DFT results

## trigonal In3AlN3As in No. 156, V_N^{×} (site 3 of 3), 32-atom cell, from the pure elements
HSE06 results
remark: doubtful: it includes the strain energy of another functional's geometry
formation energy: 2.2 eV

## monoclinic GeSe in No. 8, Cu_i^{×}, 30-atom cell, Ge-rich
r2SCAN+SOC results
remark: doubtful: it includes the strain energy of another functional's geometry
formation energy: 1.0 eV

## rhombohedral YTl2GaI6 in No. 146, Y_Tl^{×} (site 1 of 2), 30-atom cell, from the pure elements
r2SCAN results
formation energy: 0.0 eV

## Mg2CoH5 in P4/nmm, neutral H vacancy (site 2 of 2), 32-atom cell, from the pure elements
r2SCAN results
formation energy: 1.2 eV

## trigonal Ca6Sn2O in No. 164, He_i^{×}, 27-atom cell, from the pure elements
mBEEF results
remark: doubtful: it includes the strain energy of another functional's geometry
formation energy: 1.8 eV

## monoclinic Ta2W3Mo2 in No. 12, Mo_W^{×} (8-fold site), 28-atom cell, from the pure elements
r2SCAN+SOC results
formation energy: -0.1 eV

## Na3NbSe4 in I-43m, neutral Nb-on-Na antisite, 32-atom cell, from the pure elements
SevenNet-l3i5+D3(BJ) (machine-learned potential) results
formation energy: 2.7 eV

## ScCo4Al3 in P4/mmm, neutral Al vacancy (site 3 of 3), 32-atom cell, from the pure elements
HSE06 results
remark: doubtful: it includes the strain energy of another functional's geometry
formation energy: 4.0 eV

## rhombohedral ordered In0.5Al0.5Sb in No. 160, V_In^{×} (site 2 of 2), 32-atom cell, from the pure elements
MACE-MPA-0 (machine-learned potential) results
formation energy: 1.1 eV

## Si5Ge3Sn2 in Imm2, neutral Si-on-Ge antisite (site 3 of 3), 30-atom cell, from the pure elements
LDA results
remark: doubtful: it includes the strain energy of another functional's geometry
formation energy: 0.1 eV

## PtAgF6 in R-3, neutral H interstitial, 32-atom cell, from the pure elements
PET-MAD-S 1.6 (machine-learned potential) results
formation energy: -1.7 eV

## orthorhombic Zr5Ga2Sb in No. 69, Ga_Zr^{×} (11-fold site), 32-atom cell, from the pure elements
r2SCAN results
formation energy: 1.1 eV

## monoclinic Na3Mg2BiO6 in No. 12, Li_i^{×}, 36-atom cell, from the pure elements
HSE06 results
remark: doubtful: it includes the strain energy of another functional's geometry
formation energy: 0.1 eV

## triclinic ordered In0.5Ga0.5S0.125Se0.875 in No. 1, V_Ga^{×} (site 4 of 4), 32-atom cell, from the pure elements
PET-OMAD-S+D3(BJ) (machine-learned potential) results
formation energy: 1.8 eV

## triclinic TaW5Mo3 in No. 2, W_Mo^{×} (site 4 of 4), 36-atom cell, from the pure elements
r2SCAN results
formation energy: 0.0 eV

## hexagonal Ta3Bi2S6 in No. 193, S_Bi^{×}, 44-atom cell, from the pure elements
PBEsol results
formation energy: 0.7 eV

## orthorhombic K3Cu2O4 in No. 63, H_i^{×}, 36-atom cell, from the pure elements
MACE-MPA-0 (machine-learned potential) results
formation energy: -0.4 eV

## orthorhombic ZrTi2N in No. 65, Zr_i^{×}, 36-atom cell, from the pure elements
LDA results
remark: doubtful: it includes the strain energy of another functional's geometry
formation energy: 4.4 eV

## tetragonal Ti2TaGe2 in No. 127, V_Ta^{×}, 30-atom cell, from the pure elements
LAK results
remark: doubtful: it includes the strain energy of another functional's geometry
formation energy: 2.9 eV

## orthorhombic YSc2RhAl3Si2 in No. 38, V_Si^{×}, 36-atom cell, from the pure elements
WC results
remark: doubtful: it includes the strain energy of another functional's geometry
formation energy: 2.7 eV

## trigonal Nb2WSe2Te4 in No. 156, V_Se^{×} (site 2 of 2), 36-atom cell, from the pure elements
LDA results
remark: doubtful: it includes the strain energy of another functional's geometry
formation energy: 4.1 eV

## cubic HfCu4Al in No. 216, Hf_Cu^{×}, 48-atom cell, from the pure elements
r2SCAN results
formation energy: 1.8 eV

## cubic Sc2IrAl in No. 225, V_Ir^{×}, 32-atom cell, from the pure elements
r2SCAN results
formation energy: 3.1 eV

## trigonal ordered Zr0.5Ti0.5NbN2 in No. 156, Ti_Zr^{×}, 32-atom cell, from the pure elements
r2SCAN+SOC results
remark: doubtful: it includes the strain energy of another functional's geometry
formation energy: -0.1 eV

## Zr2AgAl2 in P4/mbm, neutral Zr vacancy, 40-atom cell, from the pure elements
HSE06 results
remark: doubtful: it includes the strain energy of another functional's geometry
formation energy: 3.4 eV

## Ba6Ni5O15 in R32, neutral Ba vacancy (8-fold site), 26-atom cell, from the pure elements
PBEsol results
formation energy: 6.6 eV

## Hf4MoC5 in R-3m, neutral Hf vacancy (site 2 of 2), 30-atom cell, from the pure elements
r2SCAN results
formation energy: 9.5 eV

## tetragonal Ag5ZnIn in No. 123, In_i^{×}, 28-atom cell, from the pure elements
HSE06 results
remark: doubtful: it includes the strain energy of another functional's geometry
formation energy: -0.8 eV

## Sr2RuAlO6 in Fm-3m, neutral Al vacancy, 40-atom cell, from the pure elements
r2SCAN results
remark: not the ground state; doubtful: the cells may be in different spin or electronic states, so their differences needn't come from the stated change
formation energy: 10.2 eV

## hexagonal Y5Sb3 in No. 193, V_Y^{×} (15-fold site), 32-atom cell, Sb-rich
HSE06 results
remark: doubtful: it includes the strain energy of another functional's geometry
formation energy: 0.5 eV

## NbSi4C5 in R3m, neutral C vacancy (site 4 of 5), 40-atom cell, from the pure elements
r2SCAN results
formation energy: 2.0 eV

## Hf2Zr2TaS10 in P-3m1, neutral S vacancy (site 1 of 5), 45-atom cell, from the pure elements
SevenNet-0 (machine-learned potential) results
remark: doubtful: it includes the strain energy of another functional's geometry
formation energy: 2.5 eV